LaThI6 (space group R3, rhombohedral) by vdW-DF3-opt2 => maximum local magnetic moment 0.23 Bohr magnetons, volume magnetization μ0M 0.03 T, Fermi-level spin polarization magnitude 74 %
Na2Al2O(BO3)2 (space group P-31c, trigonal) by DFT-r2SCAN => E_form -2.8 eV atom⁻¹
LaZnSb2 (space group P4/nmm, tetragonal) by r²SCAN+rVV10 => volume per atom 26 Å^3/atom
Li2PbZnO4 (space group P2/m) by DFT-HSE06 => computed VBM–CBM gap 2.6 eV
HfSiAs (space group P4/nmm), (001) surface by DFT-r2SCAN => surface energy per unit area 0.8 J/m^2
half-Heusler LuPdBi(100) surface by r²SCAN+rVV10 => workfunction 3.6 eV
Zn2B3O6 (space group I-43m, cubic) by DFT-r2SCAN => E_form -2.2 eV atom⁻¹
β-Cu2Se by DFT-r2SCAN => net magnetic moment μ 0.0 Bohr magnetons per atom
LiLa2Ir3 (space group P63/mmc, hexagonal) by DFT-PBE => volume per atom 19 Å^3/atom
Na2Be3S4 (space group P-4m2, tetragonal) by DFT-r2SCAN => volume per atom 16 Å^3/atom
MoSI (space group F-43m, cubic) by HSE06+D3 => volume per atom 22 Å^3/atom
InSiS3 (space group C2/m) by HSE06+D3 => net magnetic moment μ 0.0 Bohr magnetons per atom
Sr2Ta2O7 (space group Imma, orthorhombic) by DFT-r2SCAN => ΔE vs. competing phases 19 meV/atom
Al2H3F3 (space group R-3), Be on Al's site by the study of a defect (r²SCAN, against HSE06's band edges) => defect formation enthalpy at mid-gap EF under the growth conditions most favourable to the defect 1.21 eV
Lu3HfN4(100) surface (space group Pm-3m, cubic) by DFT-PBE => surface energy per unit area 1.2 J/m^2
Ba2Pb2Ti3O10 (space group C2, monoclinic) by DFT-HSE06 => computed VBM–CBM gap 3.4 eV